Simulation summary

Compound, Case, Functional, IAO-derived charge on the tellurium atom [e], ⟨q_IAO⟩ of the Cl ligands [e], Average net charge per water ligand from IAO population analysis [e], IAO partial charge of the most positively charged hydrogen atom [e]
[TeCl4(H2O)2] in water, S = 0 state in an octahedral environment, ωB97M-V/SMD//B3LYP-D4 with no outer waters, 1.66, -0.47, 0.11, 0.433